Relaxed structures from a DFT study of these cases:
- C on O's site with added H near the interface of amorphous Al2O3 on bixbyite In2O3(001)
- C on O's site near the interface of amorphous Al2O3 on bixbyite In2O3(001)

They can include metastable forms and reference structures, such as a clean host or a free molecule. Learned potentials proposed many of the starting structures, and made any amorphous part.

A periodic cell (Al44CHIn48O137, charge +1), relaxed in r2SCAN:
231
Lattice="10.1571 0 0 0 10.1571 0 0 0 26.5713" pbc="T T T"
O 6.603 4.054 0.077
O 1.974 4.536 0.188
O 3.895 9.417 0.31
In 2.672 7.726 0.905
In 0.115 4.955 1.013
In 7.904 2.687 1.117
In 7.61 7.724 1.128
In 0.226 9.794 1.051
In 5.289 0.54 1.233
In 2.733 2.809 1.162
In 5.326 5.407 1.177
O 9.335 1.223 2.066
O 1.212 6.423 2.111
O 6.33 9.084 2.114
O 4.23 4.01 2.192
O 4.015 6.773 2.291
O 9.091 8.635 2.446
O 1.746 9.14 2.381
O 3.68 1.336 2.501
O 8.784 4.136 2.456
O 6.784 6.306 2.487
O 6.527 1.726 2.6
O 1.407 3.631 2.624
In 7.855 0.115 3.291
In 2.678 5.239 3.273
In 10.016 2.679 3.633
In 5.54 7.74 3.629
In 0.518 7.756 3.617
In 4.949 2.676 3.716
In 2.697 0.153 3.937
In 7.83 5.232 4.015
O 4.047 8.734 4.711
O 8.783 1.273 4.83
O 1.392 1.712 4.774
O 6.478 3.684 4.788
O 9.146 6.819 4.778
O 6.834 9.19 4.827
O 3.694 4.152 4.862
O 1.772 6.361 4.858
O 4.146 1.341 5.236
O 9.251 4.045 5.229
O 6.374 6.452 5.211
O 1.288 9.117 5.17
In 0.202 0.512 6.166
In 2.732 2.712 6.162
In 7.82 2.704 6.172
In 5.268 4.91 6.178
In 0.195 5.611 6.188
In 2.717 7.803 6.165
In 7.817 7.798 6.175
In 5.291 9.985 6.159
O 4.162 6.466 7.143
O 6.404 1.369 7.152
O 1.316 4.073 7.155
O 9.255 9.141 7.165
O 1.764 1.298 7.503
O 6.859 4.155 7.524
O 8.8 6.397 7.547
O 3.711 9.216 7.489
O 9.156 1.756 7.59
O 4.074 3.69 7.612
O 1.399 6.858 7.635
O 6.502 8.78 7.599
In 2.744 5.269 8.338
In 7.853 0.183 8.39
In 5.648 2.737 8.693
In 0.512 2.755 8.673
In 4.977 7.79 8.668
In 10.018 7.839 8.754
In 2.746 0.202 9.018
In 7.828 5.276 9.059
O 4.095 1.763 9.794
O 6.514 6.859 9.835
O 6.884 1.324 9.905
O 9.16 3.703 9.862
O 1.738 4.257 9.931
O 3.767 6.325 9.904
O 1.43 8.783 9.905
O 8.859 9.289 9.977
O 1.285 1.47 10.201
O 4.195 9.132 10.207
O 6.418 4.08 10.289
O 9.265 6.478 10.325
In 2.716 2.792 11.145
In 2.789 7.741 11.116
In 5.302 0.522 11.165
In 7.829 2.734 11.267
In 0.167 4.932 11.281
In 5.353 5.628 11.264
In 7.851 7.845 11.271
In 0.389 10.11 11.417
O 4.173 4.035 12.168
O 6.378 9.163 12.188
O 3.466 1.16 12.387
O 9.219 1.418 12.404
O 1.293 6.586 12.361
C 2.476 0.071 12.612
O 6.392 1.812 12.606
O 8.767 4.17 12.643
O 6.84 6.433 12.625
O 4.05 6.896 12.648
H 3.09 9.304 12.573
O 1.387 3.722 12.694
O 9.316 8.774 12.688
In 7.766 0.116 13.384
In 2.746 5.32 13.369
In 4.932 2.792 13.785
In 10.022 2.81 13.916
In 0.309 7.534 13.999
In 5.484 7.775 13.96
In 7.798 5.29 14.168
In 2.347 0.011 14.714
O 3.715 4.207 14.807
O 6.945 9.005 14.858
O 8.776 6.944 15.002
O 6.662 3.56 15.07
O 8.53 1.107 15.222
O 5.588 1.303 15.193
O 5.968 6.085 15.232
O 1.979 6.38 15.232
O 4.1 8.95 15.184
O 0.9 1.571 15.285
O 9.323 4.199 15.353
O 0.746 9.039 15.375
Al 7.106 1.968 15.781
Al 7.901 8.127 15.99
Al 4.686 0.146 16.138
Al 9.913 0.269 16.179
Al 5.988 4.706 16.282
Al 3.076 4.842 16.334
O 3.182 1.078 16.437
O 1.566 3.92 16.518
Al 10.137 4.746 16.802
Al 1.708 7.143 16.84
Al 1.771 2.117 16.874
O 8.987 9.086 17.03
O 4.594 4.007 17.145
O 0.116 6.46 17.309
O 6.928 7.57 17.33
O 7.437 4.847 17.387
O 7.234 2.078 17.538
O 5.638 9.962 17.531
O 3.019 6.133 17.61
O 0.479 1.085 17.655
O 1.408 8.513 17.954
O 9.724 3.917 18.409
Al 7.416 6.286 18.398
Al 9.787 8.125 18.374
Al 7.96 3.438 18.453
Al 5.824 8.401 18.492
O 2.363 2.795 18.563
Al 4.1 3.184 18.636
Al 6.487 0.841 18.728
O 4.13 8.182 18.908
O 5.897 6.469 19.243
Al 3.776 6.385 19.339
Al 2.533 8.737 19.294
Al 0.67 0.693 19.38
O 4.942 1.771 19.378
O 8.714 6.957 19.427
Al 1.04 3.575 19.525
O 6.785 9.395 19.59
O 6.841 3.9 19.705
O 4.168 4.555 19.722
O 9.712 9.468 19.687
O 2.375 0.249 19.793
O 7.668 1.447 20.001
O 2.151 7.22 20.095
O 0.24 2.17 20.277
O 1.785 4.709 20.645
Al 5.875 5.266 20.626
Al 8.174 9.848 20.691
Al 3.918 0.979 20.794
Al 6.485 2.557 20.937
O 4.351 6.342 21.201
Al 8.478 6.815 21.251
O 3.078 2.409 21.535
Al 3.607 4.194 21.512
Al 1.536 6.301 21.468
O 5.552 1.195 21.735
Al 9.317 2.283 21.723
O 7.24 5.697 21.682
O 5.419 3.913 21.795
O 7.825 8.39 21.81
O 3.721 9.473 21.765
O 9.978 6.16 21.952
O 9.109 0.539 22.058
O 7.78 2.988 22.079
Al 3.991 7.717 22.237
O 0.217 3.394 22.63
O 2.34 7.308 22.745
O 1.45 0.922 22.931
Al 1.901 2.792 22.947
Al 6.9 4.219 23.095
O 2.794 4.464 23.074
Al 2.903 10.131 23.188
Al 10.135 0.03 23.412
Al 9.93 4.985 23.39
Al 6.915 8.291 23.381
Al 5.706 1.165 23.49
O 5.197 7.753 23.53
O 0.093 8.521 23.923
O 6.878 10.012 24.004
O 4.074 0.904 24.102
O 6.157 2.718 24.148
O 8.403 4.671 24.133
O 6.095 5.391 24.143
O 7.94 7.345 24.425
O 0.874 5.836 24.498
Al 1.734 7.632 24.491
O 2.496 9.284 24.618
O 1.733 2.983 24.711
O 9.485 1.014 24.79
Al 4.848 6.363 24.909
Al 2.43 4.783 25.03
Al 7.471 5.752 25.277
O 3.139 6.765 25.335
Al 7.915 0.336 25.39
Al 9.437 7.745 25.384
Al 0.473 2.174 25.613
Al 5.345 3.231 25.623
O 4.221 4.597 25.554
Al 3.222 0.421 25.737
O 6.05 6.753 26.274
O 0.881 8.024 26.287
O 8.607 9.124 26.3
O 4.251 1.961 26.415
O 6.934 1.194 26.502
O 9.606 3.196 26.544
O 8.804 6.315 26.52
O 1.595 1.08 26.552

A periodic cell (Al44CHIn48O137, charge -1), relaxed in r2SCAN:
231
Lattice="10.1571 0 0 0 10.1571 0 0 0 26.5713" pbc="T T T"
O 6.569 4.044 0.093
O 1.955 4.516 0.179
O 3.883 9.429 0.317
In 2.659 7.735 0.912
In 0.102 4.949 1.023
In 7.886 2.685 1.123
In 7.597 7.728 1.132
In 0.208 9.803 1.056
In 5.274 0.551 1.242
In 2.715 2.807 1.178
In 5.314 5.412 1.189
O 9.313 1.228 2.069
O 1.195 6.429 2.101
O 6.312 9.087 2.108
O 4.207 4.016 2.196
O 3.999 6.775 2.288
O 9.072 8.644 2.444
O 1.726 9.147 2.378
O 3.655 1.34 2.507
O 8.756 4.141 2.454
O 6.767 6.314 2.487
O 6.501 1.732 2.605
O 1.374 3.641 2.622
In 7.83 0.118 3.307
In 2.655 5.244 3.285
In 0.489 7.756 3.625
In 5.512 7.751 3.638
In 4.918 2.681 3.739
In 9.986 2.687 3.652
In 2.663 0.162 3.956
In 7.795 5.234 4.028
O 4.002 8.733 4.697
O 8.748 1.286 4.83
O 1.36 1.723 4.779
O 6.445 3.693 4.792
O 1.736 6.368 4.84
O 9.104 6.82 4.766
O 6.789 9.194 4.82
O 3.663 4.155 4.866
O 4.103 1.349 5.24
O 9.215 4.047 5.225
O 6.324 6.452 5.203
O 1.246 9.127 5.162
In 0.166 0.517 6.19
In 2.693 2.731 6.198
In 7.782 2.716 6.198
In 5.223 4.924 6.213
In 0.157 5.607 6.201
In 2.673 7.803 6.181
In 7.763 7.796 6.19
In 5.238 9.984 6.178
O 6.35 1.385 7.142
O 9.191 9.144 7.13
O 1.278 4.077 7.167
O 4.109 6.474 7.162
O 1.724 1.31 7.507
O 6.816 4.161 7.524
O 8.739 6.389 7.524
O 3.649 9.236 7.461
O 9.122 1.76 7.593
O 4.031 3.716 7.63
O 1.337 6.837 7.589
O 6.426 8.775 7.592
In 7.784 0.189 8.377
In 2.69 5.311 8.417
In 0.491 2.749 8.713
In 5.591 2.752 8.729
In 4.87 7.82 8.719
In 9.972 7.831 8.751
In 2.675 0.19 9.043
In 7.779 5.287 9.079
O 4.029 1.782 9.816
O 9.117 3.705 9.849
O 6.422 6.852 9.809
O 1.375 8.795 9.757
O 6.836 1.344 9.893
O 1.702 4.21 9.934
O 8.752 9.271 9.921
O 3.638 6.444 9.969
O 1.247 1.451 10.248
O 4.162 9.205 10.191
O 6.368 4.1 10.286
O 9.196 6.474 10.298
In 5.264 0.554 11.187
In 2.682 2.769 11.212
In 7.717 7.832 11.247
In 7.799 2.76 11.28
In 0.137 4.916 11.297
In 5.253 5.641 11.281
In 0.199 10.06 11.35
In 2.735 7.938 11.355
O 4.141 4.035 12.161
O 6.227 9.154 12.219
O 9.14 1.425 12.385
O 1.211 6.38 12.359
H 2.977 0.539 12.551
O 3.663 1.307 12.582
O 6.401 1.839 12.599
O 8.773 4.15 12.65
O 6.829 6.386 12.597
O 8.985 8.798 12.621
O 1.387 3.605 12.735
O 4.068 6.82 12.71
C 1.783 9.358 12.688
In 7.652 0.142 13.4
In 2.702 5.285 13.403
In 0.402 7.868 13.718
In 4.95 2.805 13.799
In 10.015 2.724 13.92
In 5.503 7.754 13.936
In 7.928 5.366 14.154
In 2.438 10.03 14.586
O 3.842 4.265 14.832
O 8.959 7.046 14.892
O 6.949 8.994 14.889
O 6.739 3.578 15.063
O 8.626 1.099 15.231
O 5.721 1.304 15.184
O 0.994 1.444 15.23
O 4.18 8.966 15.172
O 6.143 6.151 15.256
O 2.146 6.274 15.315
O 9.38 4.181 15.36
O 1 8.863 15.65
Al 7.215 2.003 15.78
Al 7.976 8.097 15.942
Al 4.774 0.168 16.101
Al 10.045 0.202 16.196
Al 6.02 4.724 16.226
Al 3.081 4.97 16.313
O 3.28 1.101 16.36
O 1.639 3.893 16.504
Al 1.656 7.33 16.702
Al 1.864 2.094 16.805
Al 0.079 4.779 16.764
O 9.032 9.087 17.019
O 4.649 4.082 17.159
O 0.129 6.497 17.286
O 7.001 7.608 17.341
O 7.461 4.87 17.379
O 5.66 9.99 17.546
O 0.566 1.09 17.639
O 7.31 2.09 17.553
O 3.008 6.207 17.658
O 1.4 8.511 18.097
Al 8.009 3.492 18.419
O 9.778 3.944 18.387
Al 7.446 6.302 18.384
Al 9.804 8.113 18.383
Al 5.86 8.423 18.48
O 2.426 2.776 18.555
Al 4.145 3.215 18.601
Al 6.541 0.858 18.722
O 4.181 8.209 18.963
Al 3.793 6.394 19.316
O 5.938 6.481 19.25
Al 0.714 0.673 19.353
O 5.004 1.816 19.399
O 8.74 6.949 19.446
Al 2.574 8.727 19.355
Al 1.083 3.561 19.474
O 6.815 9.409 19.594
O 6.904 3.909 19.713
O 4.204 4.562 19.724
O 9.713 9.486 19.697
O 2.419 0.258 19.823
O 7.702 1.443 20.042
O 2.234 7.227 20.195
O 0.273 2.16 20.251
O 1.803 4.692 20.625
Al 5.902 5.268 20.614
Al 8.196 9.847 20.692
Al 3.936 0.993 20.782
Al 6.49 2.556 20.92
O 4.393 6.317 21.229
Al 8.498 6.808 21.253
Al 3.625 4.206 21.492
Al 1.573 6.26 21.503
O 3.101 2.415 21.552
O 5.557 1.192 21.741
Al 9.299 2.275 21.661
O 7.259 5.693 21.703
O 5.436 3.91 21.792
O 7.839 8.383 21.817
O 3.739 9.468 21.783
O 9.999 6.152 21.965
O 9.12 0.54 22.068
O 7.775 2.977 22.093
Al 3.993 7.706 22.224
O 0.198 3.382 22.605
O 2.358 7.296 22.788
O 1.463 0.923 22.933
Al 1.886 2.798 22.911
O 2.759 4.494 23.041
Al 6.902 4.223 23.083
Al 2.917 10.132 23.191
Al 10.144 0.038 23.412
Al 9.929 4.97 23.385
Al 6.914 8.29 23.372
Al 5.712 1.169 23.487
O 5.196 7.751 23.536
O 0.093 8.526 23.927
O 6.879 10.011 24.005
O 4.086 0.899 24.116
O 8.403 4.673 24.14
O 6.093 5.386 24.149
O 6.155 2.718 24.158
O 7.934 7.351 24.428
O 0.866 5.829 24.508
Al 1.737 7.642 24.504
O 2.486 9.3 24.628
O 1.718 2.991 24.683
O 9.487 1.012 24.798
Al 4.838 6.365 24.904
Al 2.408 4.777 25.022
Al 7.468 5.761 25.269
Al 7.913 0.337 25.389
O 3.137 6.783 25.369
Al 9.432 7.749 25.384
O 4.196 4.597 25.518
Al 0.468 2.186 25.607
Al 5.325 3.237 25.616
Al 3.217 0.432 25.74
O 6.04 6.747 26.275
O 0.871 8.031 26.289
O 8.6 9.125 26.3
O 4.238 1.972 26.42
O 6.93 1.185 26.508
O 9.589 3.197 26.541
O 8.794 6.318 26.522
O 1.588 1.096 26.553

A periodic cell (Al44CHIn48O137, charge -1), relaxed in r2SCAN:
231
Lattice="10.1571 0 0 0 10.1571 0 0 0 26.5713" pbc="T T T"
O 6.555 4.014 0.119
O 1.947 4.513 0.186
O 3.866 9.412 0.325
In 2.641 7.718 0.92
In 0.089 4.932 1.031
In 7.873 2.665 1.139
In 7.586 7.71 1.139
In 0.197 9.791 1.069
In 2.703 2.795 1.184
In 5.295 5.391 1.183
In 5.259 0.531 1.253
O 9.299 1.209 2.088
O 1.178 6.411 2.112
O 6.298 9.066 2.117
O 4.192 4 2.214
O 3.983 6.756 2.288
O 1.709 9.127 2.394
O 3.637 1.319 2.519
O 8.746 4.122 2.47
O 6.751 6.292 2.492
O 9.058 8.625 2.455
O 6.486 1.709 2.619
O 1.36 3.617 2.632
In 7.814 0.096 3.322
In 2.642 5.221 3.295
In 0.472 7.733 3.64
In 5.495 7.724 3.643
In 9.972 2.664 3.669
In 4.9 2.658 3.752
In 2.646 0.136 3.97
In 7.772 5.206 4.039
O 3.984 8.701 4.714
O 1.34 1.694 4.801
O 6.429 3.663 4.812
O 9.087 6.791 4.78
O 6.77 9.166 4.83
O 8.73 1.26 4.852
O 3.644 4.127 4.888
O 1.72 6.34 4.851
O 9.195 4.018 5.242
O 6.302 6.421 5.214
O 1.231 9.098 5.186
O 4.084 1.318 5.251
In 0.145 0.489 6.215
In 2.675 2.695 6.214
In 7.763 2.687 6.225
In 5.208 4.889 6.236
In 0.142 5.57 6.209
In 2.659 7.767 6.202
In 7.739 7.766 6.197
In 5.218 9.954 6.189
O 9.158 9.117 7.147
O 6.319 1.358 7.163
O 1.258 4.037 7.189
O 4.091 6.436 7.186
O 1.71 1.28 7.536
O 6.79 4.124 7.55
O 8.714 6.353 7.533
O 3.635 9.208 7.487
O 9.104 1.728 7.627
O 1.319 6.788 7.599
O 6.404 8.743 7.602
O 4.013 3.663 7.658
In 7.737 0.166 8.397
In 2.669 5.251 8.434
In 4.851 7.804 8.741
In 9.94 7.788 8.736
In 0.487 2.716 8.752
In 5.559 2.709 8.778
In 2.664 0.168 9.071
In 7.757 5.258 9.094
O 1.343 8.761 9.72
O 6.403 6.832 9.828
O 6.782 1.297 9.928
O 3.994 1.754 9.917
O 9.102 3.682 9.861
O 8.706 9.226 9.928
O 1.698 4.161 9.985
O 3.62 6.4 9.961
O 4.121 9.177 10.244
O 1.228 1.411 10.289
O 6.352 4.078 10.302
O 9.184 6.45 10.315
In 5.173 0.553 11.321
In 2.66 2.692 11.347
In 7.782 2.733 11.28
In 0.127 4.893 11.315
In 5.244 5.626 11.297
In 2.666 7.821 11.287
In 7.699 7.805 11.277
In 0.09 10.02 11.291
H 2.413 10.052 12.039
O 4.112 4.066 12.17
O 6.23 9.146 12.24
O 9.139 1.405 12.374
O 1.187 6.394 12.393
O 6.423 1.838 12.621
O 6.813 6.372 12.613
C 1.749 9.348 12.552
O 8.758 4.136 12.66
O 4.048 6.848 12.696
O 8.994 8.771 12.658
O 1.366 3.635 12.782
O 3.672 1.386 12.857
In 7.644 0.153 13.422
In 2.72 5.289 13.414
In 0.412 7.859 13.741
In 4.945 2.803 13.825
In 9.986 2.727 13.932
In 5.486 7.774 13.941
In 7.924 5.365 14.167
In 2.543 0.078 14.343
O 3.934 4.365 14.854
O 8.97 7.033 14.903
O 6.957 8.996 14.891
O 6.75 3.607 15.066
O 4.16 9.06 15.092
O 8.676 1.139 15.211
O 5.794 1.308 15.198
O 1.052 1.466 15.177
O 6.162 6.202 15.276
O 2.145 6.303 15.285
O 9.383 4.189 15.38
O 1.068 8.902 15.513
Al 7.261 2.037 15.785
Al 7.987 8.101 15.934
Al 4.776 0.214 16.087
Al 10.121 0.203 16.137
Al 5.993 4.75 16.208
O 3.338 1.21 16.342
Al 3.102 5.008 16.314
O 1.663 3.93 16.484
Al 1.69 7.389 16.648
Al 1.895 2.13 16.782
Al 0.102 4.813 16.76
O 9.092 9.092 16.958
O 4.652 4.107 17.177
O 0.175 6.536 17.271
O 7.452 4.896 17.37
O 7.027 7.65 17.352
O 5.647 10.01 17.543
O 0.597 1.113 17.591
O 7.342 2.108 17.557
O 3.042 6.262 17.627
O 1.428 8.575 18.026
Al 9.832 8.127 18.347
Al 8.017 3.53 18.408
O 9.791 3.987 18.383
Al 7.444 6.324 18.377
Al 5.865 8.452 18.474
O 2.42 2.808 18.553
Al 4.144 3.227 18.602
Al 6.547 0.88 18.714
O 4.192 8.235 18.972
O 5.934 6.496 19.241
Al 0.724 0.701 19.312
Al 3.807 6.42 19.304
Al 2.577 8.755 19.317
O 5.012 1.835 19.401
O 8.752 6.963 19.429
Al 1.085 3.586 19.48
O 6.828 9.429 19.581
O 6.912 3.923 19.71
O 4.2 4.578 19.725
O 9.727 9.505 19.658
O 2.424 0.279 19.805
O 7.706 1.454 20.048
O 2.203 7.253 20.142
O 0.268 2.176 20.227
O 1.807 4.714 20.642
Al 5.897 5.277 20.605
Al 8.211 9.86 20.673
Al 3.934 1.007 20.779
Al 6.488 2.565 20.915
O 4.38 6.34 21.214
Al 8.491 6.82 21.234
O 3.092 2.425 21.544
Al 3.618 4.22 21.499
Al 1.552 6.305 21.461
Al 9.297 2.282 21.643
O 5.551 1.205 21.741
O 7.25 5.712 21.695
O 5.435 3.923 21.788
O 7.843 8.397 21.803
O 3.734 9.479 21.78
O 9.99 6.167 21.95
O 9.134 0.545 22.053
O 7.774 2.984 22.093
Al 3.992 7.72 22.222
O 0.204 3.389 22.589
O 2.349 7.3 22.762
O 1.463 0.929 22.944
Al 1.889 2.801 22.921
Al 6.897 4.225 23.081
O 2.793 4.468 23.075
Al 2.916 10.138 23.191
Al 10.14 0.044 23.41
Al 9.931 4.977 23.368
Al 6.915 8.296 23.359
Al 5.708 1.173 23.486
O 5.197 7.753 23.532
O 0.092 8.532 23.929
O 6.877 10.014 23.999
O 4.083 0.9 24.122
O 8.405 4.683 24.129
O 6.15 2.72 24.163
O 6.091 5.386 24.15
O 7.933 7.362 24.423
O 0.865 5.832 24.495
Al 1.733 7.633 24.489
O 2.493 9.287 24.62
O 1.697 2.993 24.693
O 9.474 1.009 24.797
Al 4.838 6.362 24.906
Al 2.41 4.775 25.026
Al 7.472 5.776 25.255
Al 7.904 0.329 25.393
O 3.131 6.766 25.35
Al 9.432 7.752 25.386
Al 0.454 2.177 25.612
Al 5.321 3.22 25.631
O 4.202 4.592 25.553
Al 3.208 0.417 25.744
O 6.041 6.738 26.278
O 0.87 8.027 26.29
O 8.596 9.12 26.309
O 4.225 1.956 26.431
O 6.916 1.168 26.515
O 8.79 6.315 26.517
O 1.575 1.082 26.555
O 9.576 3.179 26.557

A periodic cell (Al44CHIn48O137, net moment 1 μB), relaxed in r2SCAN:
231
Lattice="10.1571 0 0 0 10.1571 0 0 0 26.5713" pbc="T T T"
O 6.511 4.066 0.092
O 1.965 4.527 0.247
O 3.892 9.486 0.333
In 2.685 7.785 0.934
In 0.217 9.843 1.047
In 7.885 2.716 1.099
In 0.095 4.98 1.062
In 7.607 7.773 1.131
In 5.297 0.594 1.235
In 2.712 2.808 1.219
In 5.353 5.455 1.247
O 9.323 1.261 2.066
O 1.209 6.461 2.116
O 6.32 9.121 2.117
O 4.212 4.051 2.204
O 4.016 6.814 2.321
O 9.082 8.68 2.449
O 1.732 9.191 2.385
O 3.674 1.364 2.523
O 8.746 4.159 2.459
O 6.799 6.361 2.509
O 6.515 1.768 2.604
O 1.377 3.665 2.657
In 7.839 0.147 3.303
In 2.665 5.273 3.293
In 0.496 7.789 3.628
In 4.931 2.707 3.744
In 9.986 2.701 3.656
In 5.529 7.789 3.653
In 2.675 0.185 3.966
In 7.808 5.257 4.041
O 4.015 8.762 4.722
O 8.756 1.301 4.838
O 1.366 1.737 4.79
O 6.455 3.716 4.801
O 9.117 6.844 4.779
O 6.805 9.222 4.835
O 3.673 4.177 4.877
O 1.746 6.393 4.852
O 9.223 4.065 5.233
O 6.335 6.475 5.218
O 1.259 9.144 5.176
O 4.116 1.372 5.252
In 0.173 0.532 6.191
In 2.7 2.747 6.195
In 7.791 2.73 6.198
In 5.233 4.942 6.214
In 0.17 5.626 6.197
In 2.686 7.822 6.186
In 7.772 7.815 6.196
In 5.249 10.004 6.186
O 6.364 1.398 7.153
O 1.284 4.091 7.169
O 4.122 6.491 7.173
O 9.204 9.158 7.154
O 1.732 1.324 7.519
O 6.822 4.172 7.528
O 8.751 6.403 7.537
O 3.667 9.246 7.49
O 9.129 1.769 7.602
O 4.037 3.727 7.64
O 1.35 6.855 7.599
O 6.439 8.791 7.611
In 7.796 0.197 8.381
In 2.698 5.319 8.399
In 0.498 2.76 8.707
In 5.601 2.758 8.721
In 4.884 7.832 8.728
In 9.979 7.833 8.747
In 2.685 0.201 9.045
In 7.786 5.29 9.075
O 4.051 1.775 9.822
O 6.435 6.86 9.822
O 1.376 8.802 9.78
O 6.846 1.341 9.901
O 9.121 3.702 9.85
O 1.705 4.236 9.934
O 3.642 6.44 9.967
O 8.76 9.273 9.951
O 4.143 9.198 10.243
O 1.266 1.462 10.258
O 6.376 4.099 10.285
O 9.212 6.476 10.312
In 5.29 0.544 11.188
In 2.708 2.8 11.179
In 7.791 2.753 11.278
In 0.13 4.906 11.292
In 5.264 5.643 11.268
In 7.754 7.82 11.267
In 2.714 7.89 11.326
In 0.186 10.072 11.318
O 4.161 4.038 12.157
O 6.291 9.149 12.213
O 9.137 1.401 12.384
O 1.2 6.411 12.385
H 2.959 0.643 12.597
O 3.68 1.333 12.577
O 6.4 1.826 12.62
O 8.761 4.138 12.637
O 6.826 6.386 12.602
C 1.821 9.414 12.645
O 1.375 3.619 12.698
O 4.055 6.823 12.697
O 9.096 8.767 12.669
In 7.673 0.122 13.421
In 2.721 5.261 13.378
In 4.945 2.775 13.829
In 0.33 7.684 13.818
In 10.023 2.714 13.903
In 5.508 7.726 13.939
In 7.85 5.292 14.152
In 2.442 9.987 14.614
O 3.723 4.147 14.807
O 8.862 6.962 14.918
O 6.951 8.964 14.895
O 6.693 3.548 15.095
O 8.6 1.08 15.236
O 5.7 1.247 15.212
O 0.973 1.389 15.193
O 6.06 6.093 15.239
O 4.176 8.914 15.156
O 9.326 4.132 15.325
O 2.117 6.245 15.277
O 0.947 8.791 15.549
Al 7.182 1.968 15.797
Al 7.949 8.066 15.979
Al 4.774 0.087 16.135
Al 10.002 0.192 16.175
O 3.256 1.024 16.33
Al 6.023 4.718 16.282
Al 3.019 4.882 16.29
O 1.562 3.829 16.456
Al 0.009 4.724 16.739
Al 1.621 7.223 16.719
Al 1.855 2.046 16.776
O 9.044 9.056 17.011
O 4.609 4.059 17.117
O 0.061 6.449 17.233
O 7.457 4.841 17.406
O 7.004 7.55 17.362
O 0.566 1.049 17.61
O 7.26 2.037 17.562
O 5.588 9.875 17.615
O 2.816 6.066 17.666
O 1.429 8.454 18.055
O 9.739 3.887 18.342
Al 7.978 3.429 18.436
Al 7.575 6.289 18.415
Al 9.831 8.121 18.407
O 2.437 2.741 18.491
Al 4.156 3.18 18.574
Al 5.838 8.266 18.602
Al 6.504 0.786 18.742
O 4.121 7.97 18.984
Al 0.735 0.679 19.339
O 4.994 1.788 19.387
Al 1.081 3.565 19.374
Al 3.344 6.194 19.41
O 6.195 6.568 19.419
Al 2.58 8.689 19.368
O 8.874 6.933 19.472
O 6.802 9.377 19.633
O 6.908 3.89 19.731
O 4.272 4.544 19.668
O 9.731 9.503 19.67
O 2.442 0.24 19.785
O 7.708 1.431 20.037
O 0.302 2.178 20.218
O 1.866 4.849 20.284
O 2.1 7.298 20.321
Al 5.932 5.296 20.613
Al 8.216 9.816 20.693
Al 3.93 0.996 20.782
Al 6.486 2.552 20.928
O 4.284 6.244 21.23
Al 8.554 6.769 21.276
Al 3.685 4.228 21.436
O 3.101 2.463 21.523
Al 9.269 2.262 21.603
O 5.541 1.207 21.74
O 7.301 5.657 21.747
Al 1.652 6.149 21.661
O 5.441 3.927 21.801
O 7.889 8.355 21.823
O 3.74 9.484 21.779
O 9.15 0.531 22.043
O 10.042 6.103 22.017
O 7.758 2.943 22.11
Al 3.985 7.708 22.201
O 0.149 3.382 22.541
O 2.501 4.667 22.719
Al 1.832 2.844 22.827
O 1.487 0.96 22.933
O 2.396 7.345 22.874
Al 6.934 4.232 23.092
Al 2.932 10.145 23.203
Al 0.006 0.067 23.408
Al 9.943 4.949 23.422
Al 6.938 8.284 23.363
Al 5.732 1.181 23.485
O 5.213 7.738 23.496
O 0.106 8.561 23.948
O 6.9 10.017 23.99
O 4.106 0.92 24.118
O 6.167 2.728 24.162
O 8.421 4.658 24.183
O 6.117 5.391 24.169
O 7.946 7.357 24.444
Al 1.753 7.709 24.55
O 1.688 3.128 24.606
O 0.852 5.865 24.566
O 2.486 9.361 24.663
O 9.504 1.055 24.787
Al 4.831 6.37 24.888
Al 2.335 4.863 25.129
O 4.115 4.598 25.305
Al 7.477 5.774 25.284
Al 7.932 0.361 25.374
O 3.139 6.825 25.448
Al 9.445 7.765 25.392
Al 0.482 2.253 25.575
Al 5.282 3.291 25.568
Al 3.236 0.487 25.746
O 6.02 6.753 26.283
O 0.876 8.074 26.316
O 8.612 9.151 26.296
O 4.236 2.026 26.42
O 1.606 1.177 26.529
O 6.955 1.195 26.509
O 9.604 3.242 26.541
O 8.793 6.342 26.547
